Computed values

| Formula | Space group | Case | Functional | Remark | Mean dopant-site bond length (CN = 4) [Å] |
|---|---|---|---|---|---|
| wurtzite CdSe | P63mc | V substituting for Cd, 1 in 18 | DFT-r2SCAN | doubtful: the k-mesh, or the interpolation on it, may be too coarse | 2.521 |